DFT results

Crystal	Case	Functional	Mean bond length of N [Å]
wurtzite AlN with Be on 16.7% of the cation sites and Si on 16.7% of the cation sites	stress-free, one quasi-random Al32Be8Si8N48 cell	r2SCAN+rVV10	1.836